{"formula": "CoNiSi2 (100) surface", "sg": "Pmn2_1", "case": "thickness t = 9.5 Å", "xc": "vdW-DF-C09", "average DOS within approximately ±0.2 eV of the Fermi level [states/eV per atom]": 0.431}
{"formula": "Nb2CN (100) surface", "sg": "Imm2", "case": "thickness t = 6.0 Å", "xc": "DFT (PBE)", "average DOS within approximately ±0.2 eV of the Fermi level [states/eV per atom]": 0.643}
{"formula": "ε-Hf3N2", "xc": "rev-vdW-DF2", "average DOS within approximately ±0.2 eV of the Fermi level [states/eV per atom]": 0.269}
{"formula": "TiWTaC3", "sg": "P3m1", "case": "(11-20) surface, 4.6 Å film", "xc": "DFT (PBEsol)", "average DOS within approximately ±0.2 eV of the Fermi level [states/eV per atom]": 0.590}
{"formula": "VCoSi (010) surface", "sg": "Pnma", "case": "thickness t = 7.0 Å", "xc": "DFT (r2SCAN)", "average DOS within approximately ±0.2 eV of the Fermi level [states/eV per atom]": 1.098}
{"formula": "Hf4C3N", "sg": "R-3m", "case": "(11-20) surface, 8.1 Å film", "xc": "DFT (PBE)", "average DOS within approximately ±0.2 eV of the Fermi level [states/eV per atom]": 0.278}
{"formula": "Ge2SiC", "sg": "R3m", "xc": "DFT (PBE)", "average DOS within approximately ±0.2 eV of the Fermi level [states/eV per atom]": 0.139}
{"formula": "rutile VO2", "xc": "DFT (PBEsol)", "remark": "doubtful", "average DOS within approximately ±0.2 eV of the Fermi level [states/eV per atom]": 0.827}
{"formula": "WAs", "sg": "I41md", "case": "(110) surface, 7.1 Å film", "xc": "DFT (PBEsol)", "average DOS within approximately ±0.2 eV of the Fermi level [states/eV per atom]": 0.594}
{"formula": "ZrNiAl", "sg": "P-62m", "case": "(10-10) surface, 11.9 Å film", "xc": "DFT (r2SCAN)", "average DOS within approximately ±0.2 eV of the Fermi level [states/eV per atom]": 0.632}
{"formula": "TaNb2CN2 (010) surface", "sg": "Imm2", "case": "thickness t = 4.4 Å", "xc": "DFT (PBE)", "average DOS within approximately ±0.2 eV of the Fermi level [states/eV per atom]": 0.372}
{"formula": "beta-brass (CuZn)", "sg": "Pm-3m", "case": "(110) surface, 10.5 Å film", "xc": "PBEsol+D3(BJ)", "average DOS within approximately ±0.2 eV of the Fermi level [states/eV per atom]": 0.352}